{"compound": "bare β-Ga2O3 (010) surface", "system": "surface Ga atom (bonded to 3 O, and to O of the adsorbate; 0.2 Å below the adsorbate-free surface's top heavy atom) beside intact adsorbed MeOH, adsorbate coverage of 0.73 per nm²", "method": "r2SCAN ΔSCF on r2SCAN+rVV10 geometries", "remark": "its lab check passed, but had no case like this; the surface is metastable, as it has a lower form; its calibration, in a metal, may not carry over", "BE(Ga 2p3/2) relative to E_vac of the surface prior to adsorption (single-line experimental calibration) [eV]": 1122.95}